We ran r2SCAN on the (111) surface of BiTaO4 in Pnna and found that its E$_{surf}$ is 0.93 J/m^2.
We ran r2SCAN on the (31-3) surface of Li5Mg2Ag5 in C2/m and found that its E$_{surf}$ is 0.74 J/m^2.
We ran r2SCAN+rVV10 on the (0 1 1) surface plane of Sr$_{2}$Pt$_{2}$Cd in Immm and found that its E$_{surf}$ is 0.93 J/m^2.
When the (11-20) surface of Cd5Se4S in P3m1 is calculated with r2SCAN+rVV10, the E$_{surf}$ is 0.45 J/m^2.
We ran r2SCAN on the (1 1 1) surface plane of Ni$_{2}$Zn$_{3}$Si in Fd$\bar{3}$m (spin-unpolarized) and found that its E$_{surf}$ is 1.64 J/m^2.
When the (2 1 0) surface plane of CaCu$_{4}$In in F$\bar{4}$3m is calculated with r2SCAN, the E$_{surf}$ is 1.30 J/m^2.
When the (0001) surface plane of Pt$_{2}$Cu$_{3}$ in R$\bar{3}$m is calculated with r2SCAN, the E$_{surf}$ is 1.59 J/m^2.
When the (2 1 0) surface plane of Mn$_{3}$CoSi in P2$_{1}$3 is calculated with r2SCAN, the E$_{surf}$ is 2.08 J/m^2.
When the (010) surface of Mn(BF4)F in C2/c is calculated with r2SCAN+U, the E$_{surf}$ is 0.30 J/m^2.
We ran r2SCAN on the (11$\bar{2}$2) surface plane of NdHfSbO$_{6}$ in P312 and found that its E$_{surf}$ is 1.18 J/m^2.
When the (1 0 $\bar{2}$) surface plane of K$_{3}$Tb(PO$_{4}$)$_{2}$ in P2$_{1}$/m is calculated with r2SCAN, the E$_{surf}$ is 0.53 J/m^2.
As measured, ZrO2 (monoclinic, P21/c) has a mean surface energy of 2.9 J/m² (surface enthalpy, hydrated surface, averaged over facets, calorimetry on nanoparticles). We ran r2SCAN on the (1 1 0) surface plane of monoclinic zirconia in P2$_{1}$/c and found that its E$_{surf}$ is 1.46 J/m^2.
When the (0 0 1) surface plane of Ca$_{3}$AgSn$_{3}$ in C2/m is calculated with r2SCAN, the E$_{surf}$ is 0.68 J/m^2.
When the (0 0 1) surface plane of SrTi(AsO$_{4}$)$_{2}$ in C2/m is calculated with r2SCAN, the E$_{surf}$ is 0.74 J/m^2.
We ran r2SCAN on the (3 1 $\bar{1}$) surface plane of Sc$_{5}$Ge$_{2}$ in C2/c and found that its E$_{surf}$ is 1.37 J/m^2.
When the (1 1 0) surface plane of Ca$_{2}$HfO$_{4}$ in C2/m is calculated with r2SCAN (remark: perhaps lowered by a distortion), the E$_{surf}$ is 0.81 J/m^2.
We ran r2SCAN on the (1 0 3) surface plane of CuHg$_{2}$BSe$_{4}$ in I$\bar{4}$ and found that its E$_{surf}$ is 0.32 J/m^2.
When the (21$\bar{3}$0) surface plane of Mg$_{2}$Ni$_{3}$Zn in P6$_{3}$/mmc (spin-unpolarized) is calculated with r2SCAN, the E$_{surf}$ is 1.66 J/m^2.
We ran r2SCAN on the (1 1 2) surface plane of Ta$_{5}$Ge$_{3}$ in I4/mcm and found that its E$_{surf}$ is 1.96 J/m^2.
We ran r2SCAN on the (1 1 0) surface plane of Ni$_{6}$GaSi in Fm$\bar{3}$m and found that its E$_{surf}$ is 2.29 J/m^2.
We ran r2SCAN+rVV10 on the (0 0 1) surface plane of SnTe$_{5}$ in P2/m and found that its E$_{surf}$ is 0.25 J/m^2.
We ran r2SCAN on the (1 0 0) surface plane of Cu$_{4}$AgSn in F$\bar{4}$3m and found that its E$_{surf}$ is 1.19 J/m^2.
When the (100) surface of γ-S3O9 in Pna21 is calculated with r2SCAN+rVV10, the E$_{surf}$ is 0.10 J/m^2.
We ran r2SCAN on the (1 0 0) surface plane of Ag$_{2}$ZnSiO$_{4}$ in Pc (remark: may be polar) and found that its E$_{surf}$ is 0.83 J/m^2.